Computed values

PBE+D3(BJ) gives the (10-10) surface of wurtzite GaAs (space group P63mc) (13.9 Å film) an electron affinity of 3.86 eV. As measured, GaAs (zincblende, F-43m) has an electron affinity of 4.05 eV (298 K). PET-OMat-S (machine-learned potential) predicts that the (110) surface of RuCoAl2 (space group Fm-3m) (8.2 Å film) has a surface energy of 2.15 J/m². PBE+D3(BJ) predicts that an atomically thin sheet of SnGeS2Te2 has a calculated band-gap energy of 0.00 eV. DFT (PBE) predicts that HfGe3Si2N8 (space group Pm) has an atomic volume of 12.7 Å³ per atom. HSE06@PBE gives a (001)-oriented film of SrTe (ca. 13 Å thick, outermost strontium exchanged for tin) an electron affinity of 3.91 eV. SevenNet-l3i5 (machine-learned potential) predicts that BaSrAlNbO6 (space group #139) (remark: doubtful: the cell and its end members may not have kept one structure) has an excess enthalpy over a mechanical mixture of P4/mmm Sr2AlNbO6 and P4/mmm Ba2AlNbO6 of 5.418 meV per atom. PBE+D3 predicts that a (111)-oriented film of Mg3Cd (ca. 8 Å thick, outermost cadmium exchanged for mercury) has a WF of 3.87 eV. HSE06@PBE predicts that InGa5N6 (space group #6) has a calculated largest spacing between adjacent energy levels near the Fermi level of 2.031 eV and a calculated energy gap between occupied and unoccupied states of 2.031 eV.